Within GGA-PBEsol, Li3PtGe3 (P-4m2) is found to have a density of 6.70 g/cm³, an energy above competing phases of 37 meV/atom and a states at Fermi level of 0.19 per eV per atom.